Computed values

HISS gives an N dangling bond (backed by two Si) near the interface of Si3N4 on the polar faces of Al0.25Ga0.75N (2.4 Å into the amorphous Si3N4 from interface 2, the N face, (000-1), of Al0.25Ga0.75N against Si3N4, total charge 0, reaction: N-H + H′2 → N-H′ + HH′) (remark: one path at one site in one model; an end point may not be fully relaxed; the path dips below its end; not checked against measurements) a final-state energy minus the summed energies of the separate neutral passivated site and gas-phase H2 molecule of 0.33 eV.